{"compound": "pristine Cu(111)", "system": "surface Cu atom (bonded to 9 Cu, and to O of the adsorbate; 0.1 Å above the adsorbate-free surface's top heavy atom; one of 4 alike) beside intact adsorbed O2, surface coverage 1.14 nm⁻²", "method": "PBEsol ΔSCF on r2SCAN+rVV10 geometries", "Cu 2p3/2 XPS peak position on a Fermi-referenced binding-energy scale calibrated with one measured line [eV]": 932.36, "binding energy offset of the copper 2p3/2 photoemission peak from the substrate's own peak [eV]": -0.45}